[r²SCAN] tetragonal Zr2VSb (space group No. 123): DOS within ~0.2 eV of E_F = 0.690 states/eV per atom, ⟨v_F⟩ = 3.386 10⁵ m/s
[revTPSS] β-Sn (space group I41/amd): DOS within ~0.2 eV of E_F = 0.456 states/eV per atom, ⟨v_F⟩ = 13.09 10⁵ m/s
[TM] orthorhombic In3GaSb4 (space group No. 24) (remark: doubtful: it includes the strain energy of another functional's geometry): energy relative to the P-4m2 ordering = -5.311 meV per atom
[r²SCAN] Ag2Au (space group P-3m1): ΔH_f = -0.04 eV/atom
[MACE-MPA-0 (machine-learned potential)] Pd2CuSn4 (space group C2/m): frequency of the lowest Γ-point optical mode (negative values denote imaginary frequencies) = 42.96 cm⁻¹
[PET-OMat-S (machine-learned potential)] monoclinic Cs3RbSn4Bi4 (space group No. 8), -4.5% [001] uniaxial strain, lateral dimensions fixed: strain energy E_s = 7.475 meV per atom, uniaxial stress (tension positive) = -1.274 GPa
[M06-SX] trigonal Al6NP4As (space group No. 156): theoretical smallest valence-to-conduction band gap at the same k-point = 1.193 eV, median energy of optical transitions = 5.898 eV
[PET-OMat-S+D3(BJ) (machine-learned potential)] Sn6Ge5Si5 (space group P3m1), +2% biaxial strain in the (0001) plane: strain energy E_s = 7.195 meV per atom, mean in-plane normal stress in the tension-positive convention = 2.094 GPa
[GGA-PBEsol] Sc3CoRh2Pt6 (space group C2/m), -1.2% biaxial strain in the (001) plane: average volume per atom = 14.7 Å³/atom
[EAM (force field)] monoclinic AgCu3 (space group No. 12): average volume per atom = 13.4 Å³/atom
[r²SCAN+rVV10] hexagonal PtNi7 (space group No. 187): magnetization M = 0.70 μB/atom
[SCAN+rVV10] cubic KMnCl3 (potassium manganese chloride) (space group No. 221): theoretical energy band gap = 3.84 eV
[HSE] BaSi7P10 (space group P1): theoretical smallest valence-to-conduction band gap at the same k-point = 1.523 eV
[PET-MAD-S 1.6 (machine-learned potential)] In4NPSb2 (space group R3m): K_0 = 55 GPa
[r²SCAN+rVV10] trigonal Cr2AsTe6 (space group No. 162), constrained to the Cr2SbTe6 lattice: magnetization M = 0.48 μB/atom
[MS-B86bl] MnIr3O8 (space group R-3m), +2% uniaxial strain along [11-20], other dimensions held: DOS within ~0.4 eV of E_F = 0.649 states/eV per atom, spin polarisation in the vicinity of the Fermi level = 4.36 %, maximum local spin moment = 3.071 μ_B
[GGA-PBEsol] monoclinic PdPtCu2O4 (space group No. 10), -2% strain applied along the [001] axis: theoretical energy band gap = 0.00 eV
[PBEsol+D3] orthorhombic C2H6S2 (space group No. 19): theoretical smallest valence-to-conduction band gap at the same k-point = 4.083 eV
[rev-vdW-DF2] trigonal Zr3S3Se2Te (space group No. 156), biaxially strained by +1.6% in the (0001) plane: DOS within ~0.2 eV of E_F = 0.216 states/eV per atom, strain energy E_s = 4.860 meV per atom, mean in-plane normal stress in the tension-positive convention = 1.901 GPa
[PET-OMat-S+D3(BJ) (machine-learned potential)] trigonal Zr2Sn3S6Se4 (space group No. 156) (remark: without LO-TO splitting): top zone-centre optical mode = 341 cm⁻¹
[AM05] RhPt6Ag3 (space group P3m1): magnetization M = 0.02 μB/atom
[SevenNet-l3i5 (machine-learned potential)] rhombohedral NbSi3C4 (space group No. 160): C44 = 55.35 GPa, ν_VRH = 0.297, aggregate compressional wave velocity V_P = 8.637 km s⁻¹, transverse wave speed c_T in a polycrystalline solid = 4.639 km s⁻¹, elastic Debye temperature θ_D = 684.5 K
[HSE] rhombohedral Tl3WO3F3 (space group No. 146), P = 4 GPa: theoretical smallest valence-to-conduction band gap at the same k-point = 4.430 eV, hole conductivity effective mass (directional harmonic mean) = 2.044 m0
[GGA-PBEsol] NaCuBi2O2Se2 (space group P-4m2): theoretical energy band gap = 0.57 eV
[optB88-vdW] orthorhombic MnSnSb2O8 (space group No. 65) (remark: not the ground state): DOS within ~0.4 eV of E_F = 0.170 states/eV per atom, spin polarisation in the vicinity of the Fermi level = 80.17 %, maximum local spin moment = 4.285 μ_B
[r²SCAN+D3(BJ)] triclinic C12H14N4O6Zn (space group No. 2): theoretical smallest valence-to-conduction band gap at the same k-point = 2.798 eV
[rMS-RPBEl] trigonal Cd2EuSb2 (space group No. 164): DOS within ~0.2 eV of E_F = 0.470 states/eV per atom, spin polarisation in the vicinity of the Fermi level = 93.08 %, maximum local spin moment = 6.634 μ_B
[SCAN] AgTaO3 (space group C2/m), at 3 GPa: m_e* = 0.51 m0
[LDA] tetragonal CaScSb2 (space group No. 139), biaxially strained by +1.2% in the (001) plane: average volume per atom = 26.7 Å³/atom
[HSE06+BSE] Ni2In-type barium fluoride: median energy of optical transitions = 11.71 eV
[r²SCAN-L] orthorhombic SrMgSn2Se4 (space group No. 65), biaxially strained by -1.5% in the (100) plane: strain energy E_s = 4.081 meV per atom, mean in-plane normal stress in the tension-positive convention = -1.593 GPa
[GGA-PBEsol] UNi2Sn (space group Fm-3m): DOS within ~0.2 eV of E_F = 1.326 states/eV per atom, ⟨v_F⟩ = 1.776 10⁵ m/s, Hill-averaged shear modulus G_H = 51.88 GPa, isotropic Young's modulus in the Voigt–Reuss–Hill (VRH) scheme = 140.8 GPa, C11 = 257.0 GPa, C12 = 116.7 GPa